We ran HISS on the As_Al substitutional defect near the Al2O3/In0.5Ga0.5As(001) interface (cation-terminated In0.5Ga0.5As face) (5.8 Å into the amorphous Al2O3 from interface 1, the upper cation-terminated (001) face of In0.5Ga0.5As against Al2O3, at a site bonded to 5 O) (remark: one site in one model; shallow levels aren't counted; includes a wider rearrangement of the stack) and found that its stable charge state for E_F from E_V to E_C in In0.5Ga0.5As is 0.00 e.